| formula | space group | system | method | result |
|---|---|---|---|---|
| Ag2ZnCoTeO6 | C2 | - | PBEsol | reflectance at 589 nm 15.56 %; refractive index at 589 nm 2.257; extinction coefficient at 589 nm 0.290; refractive index at 193 nm 1.707; extinction coefficient at 193 nm 1.092 |
| In<sub>2</sub>KClBr<sub>2</sub> | I4/mmm | Rb substituting for K, 1-in-5 replacement | r²SCAN | reflectance at 589 nm 21.40 %; refractive index at 589 nm 2.710; extinction coefficient at 589 nm 0.165; refractive index at 193 nm 1.541; extinction coefficient at 193 nm 1.045 |
| Al<sub>5</sub>GaAs<sub>6</sub> | P-4m2 | neutral As antisite on the Al site (site 1 of 3), 48-atom simulation cell | PBEsol | reflectance at 589 nm 34.68 %; refractive index at 589 nm 3.821; extinction coefficient at 589 nm 0.396; refractive index at 193 nm 1.127; extinction coefficient at 193 nm 2.440 |
| AuIr<sub>5</sub> | P2/m | - | r²SCAN | reflectance at 589 nm 76.03 %; refractive index at 589 nm 2.770; refractive index at 193 nm 1.016 |
| In<sub>2</sub>Rh<sub>3</sub>Ti | Cmmm | - | PBEsol | reflectance at 589 nm 52.37 %; refractive index at 589 nm 4.279; extinction coefficient at 589 nm 2.840; refractive index at 193 nm 1.508; extinction coefficient at 193 nm 2.158 |
| RbNa5As2 | P3m1 | - | PBEsol | reflectance at 589 nm 38.88 %; refractive index at 589 nm 3.332; extinction coefficient at 589 nm 1.744; refractive index at 193 nm 0.659; extinction coefficient at 193 nm 1.237 |
| MoGe<sub>2</sub> | Pnma | - | r²SCAN | reflectance at 589 nm 47.37 %; refractive index at 589 nm 5.118; extinction coefficient at 589 nm 1.212; refractive index at 193 nm 1.890; extinction coefficient at 193 nm 3.440 |
| InB<sub>4</sub>P<sub>3</sub>Sb<sub>2</sub> | Cm | - | r2SCAN+rVV10 | reflectance at 589 nm 32.84 %; refractive index at 589 nm 3.677; extinction coefficient at 589 nm 0.155; refractive index at 193 nm 1.783; extinction coefficient at 193 nm 2.898 |